Simulation summary

K2TaNbO6 (Fm-3m) by PBE → heat of formation -2.61 eV atom⁻¹
SbVS4 (P-6m2) by PBE+D3(BJ) → heat of formation -0.42 eV atom⁻¹